Simulation summary

1. bare buckled-dimer Si(100)-p(2×2) surface, band of the rock of CH3 bonded to Si (mixed with the antisymmetric Si-C stretch of CH3 bonded to Si; the 2nd highest in wavenumber of 3 such; 2 modes per cell) at the reacting site after the step SiMe3(NMe2) → SiMe3* + NMe2*, simulation cell of 1.2 nm²: DFT-PBEsol (remark: not checked against measurements; the product may have lower forms) integrated IR absorption intensity per cell, polarised along the surface normal 1.5 km/mol
2. wurtzite AlN with Ca on 16.7% of the cation sites and Ti on 16.7% of the cation sites, (0001) film at -3% biaxial strain, one quasi-random Al32Ca8Ti8N48 cell, uniform polarization reversal through the layered hexagonal structure: DFT-r2SCAN (remark: not checked against measurements) polarisation switching barrier 552.3 meV per formula unit, reaction energy of polarization switching, E$_{final}$ − E$_{initial}$, without dopant rearrangement -5.6 meV per formula unit, spontaneous polarization P$_s$ (half the switched charge along c) 133.7 μC/cm2
3. β-ZrF4(100) with one added ZrF4 unit, reaction Zr(OCH3)3* + F* + Si(CH3)3(OCH3)(g) → Zr(OCH3)4* + SiF(CH3)3(g) at the added Zr atom (originally bonded to 6 F), 1.54 nm² cell: RPBE//r²SCAN+rVV10 (remark: not checked against measurements) ΔE of ligand uptake -0.13 eV
4. baddeleyite-type hafnium(IV) oxide, Zr dopant on a Hf site neighboring a C dopant on an O site, charge -1, spin 1/2, on the O site with 4 Hf at a mean 2.20 Å, about C1 symmetry, nucleus: Hf with 6 O at 2.04 to 2.27 Å and 1 C at 2.27 Å, 2.27 Å from the atom with the most spin: DFT-HSE06 (remark: this charge is never the stable one) Voronoi atomic spin population ρ 0.085 electrons, s-orbital spin population in the atom's PAW sphere 0.003 electrons, l = 1 component of the spin population in the atom's PAW sphere 0.009 electrons, d contribution to the site's PAW-sphere spin magnetisation 0.067 electrons
5. hafnium zirconate (HfZrO$_4$) (No. 7), O self-interstitial neighboring a Si dopant on a Hf site, polar orthorhombic phase, Hf and Zr in alternate (001) planes, charge +1, spin 1/2, about C1 symmetry, nucleus: O with 1 O at 1.31 Å, 1 Hf at 2.28 Å and 1 Zr at 2.31 Å, 1.31 Å from the atom with the most spin: PBEsol on HSE06 geometries (remark: this charge is never the stable one) ¹⁷O isotropic hyperfine coupling constant -11.9 MHz, axial component of the ¹⁷O hyperfine tensor, (A∥ − A$_{iso}$)/2 -49.2 MHz, oxygen-17 quadrupole coupling constant (QCC) -14.4 MHz, Voronoi atomic spin population ρ 0.285 electrons
6. amorphous Ga-Zn-O with Ga:Zn = 1:1, Ga atom (bonded to 4 O; 3.93 Å from the defect) at an O vacancy (charge +2; the missing O was bonded to 2 Ga and 1 Zn; nearest metals Ga at 2.0 Å, Ga at 2.4 Å, Zn at 2.7 Å, Ga at 3.5 Å and Ga at 3.7 Å): DFT-r2SCAN (remark: not checked against measurements; a learned potential made the glass; without the cell's charged background, about 0.2 eV higher per unit of positive charge; with the core hole its sign may differ) initial-state Ga 1s core-level binding energy shift relative to the Ga average in the defect-free film 0.42 eV, ΔE$_B$(Ga 1s, initial state) with respect to the same site in the defect-free cell -0.10 eV
7. wurtzite AlN alloyed with Mg and Hf at 8.33% and 8.33% of the cation sites, respectively, (0001) epitaxial film, biaxial strain of +1%, alloy modelled by one Al$_{40}$Mg$_4$Hf$_4$N$_{48}$ SQS, spatially uniform P reversal passing through hexagonal BN-like layers: r²SCAN+rVV10 average displacement of the anions with respect to the cations 1.085 angstrom, effective charge per anion over the polarization reversal path -3.01 e
8. amorphous Ga-Zn-O with Ga:Zn = 1:2, O atom (bonded to 4 Zn; 2.89 Å from the defect) at an O vacancy (charge 0; the missing O was bonded to 1 Ga and 3 Zn; nearest metals Zn at 1.5 Å, Ga at 1.7 Å, Zn at 2.2 Å, Zn at 2.2 Å and Zn at 3.3 Å): HSE06 on r²SCAN geometries (remark: such values missed their lab check; a learned potential made the glass; the sign means little, as η is near 1) ¹⁷O NMR quadrupolar coupling parameter C_Q 1.34 MHz
9. substitutional Co (Ni site) at the (011) twin boundary of NiSi in the MnP structure, boundary loaded with 3.01 solute atoms per nm²: LAK + Landauer transport (remark: the same calculation in r2SCAN missed its lab check on pure metals' clean boundaries; the solute hardly binds there; the solute's site lies off the boundary plane; may not be converged) added area-specific resistance vs. the undoped boundary 1.25 fΩ m², Sharvin-corrected specific resistance 3.14 fΩ m², R̄ 63.7 %, G/A (Landauer) 0.2030 ×10¹⁵ S/m²
10. titanium disilicide (TiSi$_2$) (No. 63), Al diffusing interstitially, axes a < c < b: optB86b-vdW on r²SCAN geometries (remark: not checked against measurements) in-plane migration barrier, (010) plane 1.12 eV, migration energy for three-dimensional diffusion 1.88 eV, transition-state solution energy of Al, highest saddle, vs. elemental bulk Al 5.24 eV
11. cubic zinc monosulfide, Zn vacancy defect, net magnetization 0 μB (q = 0), 1 μB (q = -1): HISS (remark: one charge is never the lowest (negative U); one vibration describes it poorly; from an extrapolated curve; such values missed their lab check) Huang-Rhys parameter for charge state 0, from the relaxed geometry of charge state -1 42
12. interfacial Al at coincident Ru(0001)/low-quartz SiO$_2$(0001) (O-terminated), area per solute 0.82 nm², supercell with 13:4 surface cells, rotation angle 13.9°, in-plane strains in SiO$_2$ of -0.9% and -0.9%: DFT-r2SCAN (remark: this method missed its lab check; an idealized interface, with no sites tried inside the SiO2; may depend strongly on the coverage; the fracture surfaces are metastable; the bare oxygen-rich face may have a lower form) change in Griffith work of interfacial separation per solute atom (Rice-Wang, negative if embrittling), solute on the ruthenium fracture surface 1.97 eV, solute-induced change in work of separation, with the solute on the Ru side after fracture 0.38 J m-2